Computed values

We ran HISS on N on O's site in amorphous InGaZnO4 of low density (5.24 g/cm³) (Fermi level at the conduction band minimum, against ½N2 and ½O2) (remark: a learned potential made the glass; not checked against measurements, and a related check on crystals missed; a single hole may be bound too weakly) and found that its standard deviation over sites of the formation energy (charge 0) is 0.19 eV.